DFT results

At the r²SCAN level, Tm2S3 (space group #71) shows a density of 5.81 g/cm³. In experiments on Tm2S3 (Ho2S3 type, P21/m), the density is 6.27 g/cm³.

At the r2SCAN+rVV10 level, ZnSnSe2 (space group #11) shows a density of 5.69 g/cm³, an energy above competing phases of 24 meV/atom and a cohesive energy of 3.27 eV/atom.

At the r2SCAN+rVV10 level, Zr2AlSb2 (space group #116) shows a density of 6.04 g/cm³, an energy above competing phases of 585 meV/atom, a cohesive energy of 4.40 eV/atom and a states at Fermi level of 0.67 per eV per atom.

At the r²SCAN level, NaCo2S4 (space group P2/m) shows a density of 3.55 g/cm³, an energy above competing phases of 54 meV/atom, a cohesive energy of 3.81 eV/atom and a states at Fermi level of 0.71 per eV per atom.

According to r2SCAN+U, CaCu3SnTc3O12 (space group #11) has a density of 6.46 g/cm³ and an energy above competing phases of 15 meV/atom.

At the r²SCAN level, Mn2VSi (space group Fm-3m) shows a density of 7.03 g/cm³, an energy above competing phases of -22 meV/atom, a cohesive energy of 4.35 eV/atom and a states at Fermi level of 0.44 per eV per atom.

At the r²SCAN level, Cu3AlO6 (space group P-3m1) shows a density of 5.26 g/cm³, an energy above competing phases of 153 meV/atom and a cohesive energy of 4.38 eV/atom.

According to r2SCAN+rVV10, Al2MoTe4 (space group #89) has a density of 5.24 g/cm³, an energy above competing phases of 112 meV/atom and a cohesive energy of 3.70 eV/atom.

According to r²SCAN, Mg2Zn2SiN4 (space group #185) has a density of 4.29 g/cm³, an energy above competing phases of 60 meV/atom and a cohesive energy of 4.10 eV/atom.

According to r²SCAN, TiV6CrRu8 (space group #221) has a density of 9.28 g/cm³, an energy above competing phases of 41 meV/atom, a cohesive energy of 5.73 eV/atom and a states at Fermi level of 0.81 per eV per atom.

At the r²SCAN level, LuFe3 (space group #166) shows a density of 9.45 g/cm³, an energy above competing phases of 23 meV/atom, a cohesive energy of 4.63 eV/atom and a states at Fermi level of 0.51 per eV per atom.

At the r²SCAN level, La2PdIrO6 (space group #15) shows a density of 8.27 g/cm³, an energy above competing phases of 126 meV/atom and a cohesive energy of 5.79 eV/atom.